{"formula": "gallium nitride (GaN)", "case": "substitutional Sc on the Ga site (Sc_Ga), neutral, averaged over directions", "xc": "r²SCAN + T-matrix and Boltzmann transport", "remark": "this method missed its lab check", "threshold defect concentration (lowering the lattice thermal conductivity at 300 K by 10%) [cm⁻³]": 2.5e+19, "threshold defect concentration (lowering the lattice thermal conductivity at 300 K by 50%) [cm⁻³]": 3.2e+20}
{"formula": "F₂ adsorbate on the (101) surface of α-cristobalite SiO₂ with a single silanol coverage of 4.9 per nm²", "case": "coverage 0.61 per nm², intact", "xc": "RPBE-D3//r²SCAN+rVV10", "remark": "the same calculation in r2SCAN+rVV10 missed its lab check; at best metastable, as a reacted form is lower in r2SCAN+rVV10", "adsorption energy (negative if bound) [eV]": -0.09}
{"formula": "bare TiN(100)", "case": "N atom (bonded to 2 H and C, and to Ti of the surface) of intact adsorbed BuNH2, coverage 0.86 per nm²", "xc": "RPBE ΔSCF on r²SCAN+rVV10 geometries", "remark": "its lab check passed, but had no case like this; the hole is probably overscreened in this small cell", "core-level N 1s binding energy (from the Fermi level, calibrated to one measured line) [eV]": 400.72, "core-level N 1s binding-energy shift (relative to the substrate's own line) [eV]": 3.50}
{"formula": "bare Ru(0001)", "case": "reaction Ru(tmm)(CO)3 → C7H5O3Ru* + H* (by C-H scission; Ru(tmm)(CO)3 = tricarbonyl(trimethylenemethane)ruthenium) at a full inhibitor layer of 1-hexyne (bound by BuCCH → C6H9* + ½ H2; 6.3 per nm²), 1.57 nm² cell", "xc": "rev-vdW-DF2//r²SCAN+rVV10", "remark": "not checked against measurements; a structure isn't fully relaxed; from a constrained structure, not a true saddle", "transition-state energy (relative to the separated reactants) [eV]": 7.94, "activation barrier (from the adsorbed state) [eV]": 8.25, "shift of the transition-state energy by the inhibitor (inhibited less uninhibited surface, each at its best site) [eV]": 10.97}
{"formula": "isolated neutral Cr–Hg diatomic system", "case": "lowest electronic state found, classical scattering by the repulsive part of the potential, by centre-of-mass energy", "xc": "scalar-relativistic ωB97M-V", "remark": "not checked against measurements", "momentum-transfer cross section (at 100 eV) [Å²]": 4.68, "momentum-transfer cross section (at 300 eV) [Å²]": 2.87, "momentum-transfer cross section (at 1000 eV) [Å²]": 1.61, "momentum-transfer cross section (at 3000 eV) [Å²]": 0.878}
{"formula": "3C-silicon carbide", "sg": "F4̄3m", "case": "substitutional As on the C site (As_C), charge +1, no free-carrier scattering", "xc": "PBEsol (partly with r²SCAN force constants) + T-matrix and Boltzmann transport", "remark": "the same calculation in r2SCAN missed its lab check on dopants that give free carriers; the defect's scattering is probably a little low; may not be converged in the phonon mesh", "threshold defect concentration (lowering the lattice thermal conductivity at 300 K by 10%) [cm⁻³]": 2.3e+18, "threshold defect concentration (lowering the lattice thermal conductivity at 300 K by 50%) [cm⁻³]": 6e+19}
{"formula": "SrCu₂Ga", "sg": "R3̄m", "case": "r2SCAN structure", "xc": "HSE", "ballistic conductance per area (across the (0001) plane) [×10¹⁵ S/m²]": 0.254, "ballistic conductance per area (across the (10-10) plane) [×10¹⁵ S/m²]": 0.754, "ballistic conductance per area (across the (11-20) plane) [×10¹⁵ S/m²]": 0.739, "ballistic conductance per area (across the (10-11) plane) [×10¹⁵ S/m²]": 0.733}
{"formula": "Si(100)-(2×1), with one H on each dimer atom", "case": "surface Si atom (bonded to H and 2 Si, and to S of the adsorbate; 0.1 Å above the adsorbate-free surface's top heavy atom) beside reacted COS (inserted into a surface Si-Si bond), coverage 0.85 per nm²", "xc": "HSE06 ΔSCF on r²SCAN+rVV10 geometries", "remark": "its lab check passed, but had no case like this; other products may be lower", "core-level Si 2p3/2 binding energy (from the vacuum level of the adsorbate-free surface, calibrated to one measured line) [eV]": 104.71, "core-level Si 2p3/2 binding-energy shift (relative to the substrate's own line) [eV]": 0.80}
{"formula": "LaRh₃B₂", "sg": "P6/mmm", "case": "r2SCAN structure", "xc": "r²SCAN", "ballistic conductance per area (across the (0001) plane) [×10¹⁵ S/m²]": 1.08, "ballistic conductance per area (across the (10-10) plane) [×10¹⁵ S/m²]": 0.425, "ballistic conductance per area (across the (11-20) plane) [×10¹⁵ S/m²]": 0.429, "ballistic conductance per area (across the (10-11) plane) [×10¹⁵ S/m²]": 0.938}
{"formula": "pristine CoSi₂(111) terminated by a complete Si–Co–Si triple layer", "case": "surface Si atom (bonded to 3 Co and Si, and to Cl and W of the adsorbate; 0.1 Å above the adsorbate-free surface's top heavy atom) beside reacted WCl5 (split into Cl2W (on Co and Si), 2 × Cl (on Si) and Cl (on Co and Si)), coverage 0.91 per nm²", "xc": "RPBE ΔSCF on r²SCAN+rVV10 geometries", "remark": "its lab check passed, but had no case like this; other products may be lower", "core-level Si 2p3/2 binding energy (from the Fermi level, calibrated to one measured line) [eV]": 99.65, "core-level Si 2p3/2 binding-energy shift (relative to the substrate's own line) [eV]": 0.16}
{"formula": "a-Ga-Zn-O (cation ratio Ga:Zn = 1:5)", "case": "Zn atom (bonded to 4 O; 2.80 Å from the defect) at interstitial H (charge +1; as a hydroxyl; nearest metals Zn at 2.4 Å, Zn at 2.6 Å, Zn at 2.6 Å, Zn at 2.6 Å and Zn at 2.7 Å)", "xc": "r²SCAN", "remark": "such values missed their lab check; a learned potential made the glass; the sign means little, as η is near 1", "quadrupole coupling C_Q of ⁶⁷Zn [MHz]": 17.6, "field-gradient asymmetry η": 0.94}
{"formula": "an O vacancy with added 2 H near the interface of HfO2 on Si(001)", "case": "0.3 Å into the amorphous HfO2 from interface 1, the upper (001) face of Si against HfO2", "xc": "HSE", "remark": "one site in one model; not checked against measurements", "binding energy (positive if bound) relative to 2 free H atoms (charge +1 before and after) [eV]": 4.54}
{"formula": "gas-phase dissociative electron attachment e⁻ + SiMe(OEt)3 → Si(OEt)3 + CH3⁻", "xc": "ωB97M-V//ωB97X-D3(BJ)", "remark": "not checked against measurements", "thermochemical threshold energy at 0 K [eV]": 4.19}
{"formula": "HfZrO4", "sg": "Pc", "case": "interstitial C, an ordered alloy, in the lowest form on its migration path", "xc": "r²SCAN", "remark": "a rival form or path lies close; not checked against measurements", "lowest principal value of the elastic dipole (positive if it expands the crystal) (charge -2, Fermi level at the valence band top) [eV]": 6.4, "middle principal value of the elastic dipole (positive if it expands the crystal) (charge -2, Fermi level at the valence band top) [eV]": 19.2, "highest principal value of the elastic dipole (positive if it expands the crystal) (charge -2, Fermi level at the valence band top) [eV]": 22.0}
{"formula": "gas-phase abstraction reaction of RhCl(CO)₂ with SiH₃ to give Rh(CO)₂ and SiH₃Cl", "xc": "ωB97M-V//ωB97X-D3(BJ)", "remark": "this method missed its lab check on transition metals' reaction enthalpies", "reaction enthalpy at 298 K [kJ/mol]": -109.8, "Gibbs energy of reaction at 100 °C and 1 bar [kJ/mol]": -106.8, "Gibbs energy of reaction at 200 °C and 1 bar [kJ/mol]": -105.8, "Gibbs energy of reaction at 300 °C and 1 bar [kJ/mol]": -104.7, "Gibbs energy of reaction at 400 °C and 1 bar [kJ/mol]": -103.7}
{"formula": "a-InGaZnO (In:Ga:Zn = 1:3:2)", "case": "Zn atom (neighbours O at 1.93, 1.97, 1.98 and 2.00 Å; nearest metal Ga at 2.68 Å), defect-free, quenched sample 7", "xc": "r²SCAN ΔSCF", "remark": "not checked against measurements; a learned potential made the glass", "core-level Zn 2p binding-energy shift (relative to its element's mean in the defect-free film) [eV]": -0.26}
{"formula": "amorphous-phase AlN", "case": "one Ne atom, at one cell's lowest site, centred 2.05 Å from the nearest atom of the undisturbed glass, closest contact Ne to N 2.55 Å", "xc": "rev-vdW-DF2 on r²SCAN+rVV10 geometries", "remark": "not checked against measurements; a learned potential made the glass; bonds of the glass change", "solution energy (from the free gas, negative if bound) [eV]": 0.74}
{"formula": "V adatom on a free-standing 1T-SnS₂ monolayer with a nearest-neighbour S divacancy across the layer, one vacancy in the top and one in the bottom face", "xc": "RPBE on r²SCAN+rVV10 geometries", "remark": "not checked against measurements; may not be converged; a trap on the path costs more to leave; assumes that the spin changes freely", "barrier to pass through the sheet from where it lands [eV]": 1.31}
{"formula": "Mo₃S₃Br", "sg": "R3̄", "case": "r2SCAN structure", "xc": "GGA-PBEsol", "ballistic conductance per area (across the (0001) plane) [×10¹⁵ S/m²]": 0.195, "ballistic conductance per area (across the (10-10) plane) [×10¹⁵ S/m²]": 0.205, "ballistic conductance per area (across the (11-20) plane) [×10¹⁵ S/m²]": 0.208, "ballistic conductance per area (across the (10-11) plane) [×10¹⁵ S/m²]": 0.202}
{"formula": "Cl-covered Si(001)-2×1", "case": "reaction P(SiH3)3(g) + Cl* → P(SiH3)2* + SiH3Cl(g) (exchange with a surface group; the two bonds swap partners) at a surface Ge atom next to Si, 2.36 nm² cell", "xc": "ωB97M-V//r²SCAN+rVV10 with a CCSD(T) cluster correction", "remark": "not checked against measurements; includes a rearrangement after desorption", "desorption energy of the gaseous product [eV]": -0.14}
{"formula": "gas-phase dissociative electron attachment e⁻ + AlH3(PMe3) → AlH3⁻ + PMe3", "xc": "CCSD(T)//ωB97X-D3(BJ)", "remark": "not checked against measurements", "thermochemical threshold energy at 0 K [eV]": 0.72}
{"formula": "gaseous InBr3(NCMe)", "case": "name: (acetonitrile)tribromoindium", "xc": "ωB97X-D3(BJ)", "zero-point energy [eV]": 1.348}
{"formula": "gaseous RuMeCl2", "case": "name: dichloro(methyl)ruthenium", "xc": "binary-encounter-Bethe (BEB) theory on Hartree-Fock orbitals with an ωB97M-V threshold", "remark": "not checked against measurements; Hartree-Fock's electronic state may differ from DFT's", "peak total electron-impact ionization cross section [Å²]": 14.0, "electron energy at the peak of the ionization cross section [eV]": 73}
{"formula": "pristine Cu(111)", "case": "reaction [C12H28NSi]* + HfCl4 → Cl* + [C12H28NSi]HfCl3* at a full inhibitor layer of (dimethylamino)dimethyl(octyl)silane (bound by SiMe2(nOct)(NMe2) → SiC12H28N* + ½ H2; 1.3 per nm²), 1.48 nm² cell, gas at 10 Pa", "xc": "transition-state theory on rev-vdW-DF2//r²SCAN+rVV10", "remark": "not checked against measurements; the product can fall back, so it assumes a further step that takes 1 s; with estimated vibrations", "log10 of the net rate per site in s⁻¹, ignoring competing reactions (150 °C)": -19.1, "log10 of the net rate per site in s⁻¹, ignoring competing reactions (250 °C)": -17.7, "log10 of the net rate per site in s⁻¹, ignoring competing reactions (350 °C)": -16.8}